First-principles data

According to r²SCAN, Ba2CmReO6 [Fm-3m] has a formation energy from the elements of -2.8 eV atom⁻¹.